Simulation summary

compound, symmetry, case, theory, remark, result
PdCa₂BaO₅, #71, electrons in the conduction band, r²SCAN with spin–orbit coupling, "The undoped crystal's own electrons and holes change the coefficient by 10 μV/K or more up to 10²⁰ per cm³ at 300 K, up to 10²⁰ at 600 K and up to 10²⁰ at 900 K, and the second set's often at heavier doping and lower temperature too. Those values hang on the overlap, and on giving electrons and holes the same relaxation time. r2SCAN can close a real gap. HSE06 gives these bands a gap of 1.29 eV", S at carrier concentration 1e+18 cm⁻³ and T = 600 K -136 uV/K; S at carrier concentration 1e+19 cm⁻³ and T = 600 K -138 uV/K; S at carrier concentration 1e+20 cm⁻³ and T = 600 K -148 uV/K; S at carrier concentration 1e+21 cm⁻³ and T = 600 K -73 uV/K
matlockite-type praseodymium oxychloride, -, electrons in the conduction band, HSE, -, S at carrier concentration 1e+18 cm⁻³ and T = 600 K -497 uV/K; S at carrier concentration 1e+19 cm⁻³ and T = 600 K -301 uV/K; S at carrier concentration 1e+20 cm⁻³ and T = 600 K -126 uV/K
CdC10N2H8I2, Cmmm, electrons, HSE06 with spin–orbit coupling, -, S at carrier concentration 1e+18 cm⁻³ and T = 600 K -716 uV/K; S at carrier concentration 1e+19 cm⁻³ and T = 600 K -518 uV/K; S at carrier concentration 1e+20 cm⁻³ and T = 600 K -320 uV/K; S at carrier concentration 1e+21 cm⁻³ and T = 600 K -120 uV/K
YLa₄N₅, #79, electrons in the conduction band, r²SCAN with spin–orbit coupling, "The undoped crystal's own electrons and holes change the coefficient by 10 μV/K or more up to 10¹⁸ per cm³ at 600 K and up to 10¹⁹ at 900 K, and the second set's often at heavier doping and lower temperature too. Those values hang on the gap, and on giving electrons and holes the same relaxation time. r2SCAN usually makes a gap too narrow. HSE06 gives these bands a gap of 0.92 eV", S at carrier concentration 1e+18 cm⁻³ and T = 600 K -326 uV/K; S at carrier concentration 1e+19 cm⁻³ and T = 600 K -265 uV/K; S at carrier concentration 1e+20 cm⁻³ and T = 600 K -105 uV/K